DFT results

Compound & Symmetry & System & Method & QTAIM atomic charge of Ge in the ground state [e] & Shift in the QTAIM atomic charge of Ge from its value in the defect-free crystal [e] \\
\hline
diamond-cubic Ge & Fd-3m & C on Ge's site next to Sn on Ge's site, at the measured lattice, charge 0, atom: Ge with 1 C at 2.08 Å and 3 Ge at 2.48 to 2.50 Å, 2.1 Å from the defect & r2SCAN & 0.34 & 0.34 \\